DFT results

* B2AsP [R3m]: r2SCAN+rVV10 energy of formation -0.28 eV/atom
* Sc2GeN2 [P4/nmm]: DFT-r2SCAN energy of formation -1.55 eV/atom